{"compound": "Si-site-doped SiGe (F-43m) with 7.3×10²⁰ C atoms per cm³ (3.12% of that sublattice)", "system": "non-SOC calculation, ordered alloy host at its undoped r2SCAN lattice constants, periodic neutral impurity array", "method": "HSE06 on r²SCAN geometries", "remark": "not checked against measurements; other states lie between the host-like edges", "calculated energy gap between the highest occupied and lowest unoccupied bands of the doped cell on the k-point mesh [eV]": 0.923}
{"compound": "hydrogenated amorphous silicon carbide (a-SiC:H, 42 at.% H, Si40C44H60 cell)", "system": "reaction Si-CH3 + H2O → Si-OH + CH4 of one molecule with one Si-CH3 bond, one representative site: d(Si–C) = 1.89 Å, attacked Si neighbors 4 C, leaving C neighbors 3 H + 1 Si, ∠Si–C–X = 104°, 109°, 122° from this bond", "method": "PBE0-D3(BJ) on r²SCAN+rVV10 geometries", "remark": "barely checked against measurements; the glass is a bond-switching model; probably about 0.2 eV too low, to judge by coupled cluster on molecules", "ΔE‡ (relative to the separated gas molecule and glass) [eV]": 2.11, "energy barrier relative to the most stable pre-reaction complex at the bond [eV]": 2.48}
{"compound": "3C-SiC", "system": "H interstitial (H_i), 3C polytype, charge 0, spin 1/2, about Cs symmetry, nucleus: C with 4 Si at 1.87 to 1.89 Å, 4.42 Å from the atom with the most spin, mean of 3 alike", "method": "r²SCAN on HSE06 geometries", "remark": "this charge is never the stable one; the cell is far too small for this state", "∫(ρ↑ − ρ↓) dV over the atom's Voronoi cell [electrons]": 0.008}
{"compound": "bare NiAl (110) substrate", "system": "O atom (bonded to 2 Al and Ni of the surface; one of 2 alike) of reacted O2 (split into 2 × O (on Al and Ni)), surface coverage 1.08 nm⁻²", "method": "r²SCAN on r²SCAN+rVV10 geometries", "remark": "other products may be lower", "ground-state Bader charge of O [e]": -1.51, "final-state Bader charge of O, including the core-hole charge [e]": -0.95, "core-hole-induced increase in the adsorbate's Bader electron count (overestimates CT)": 0.44}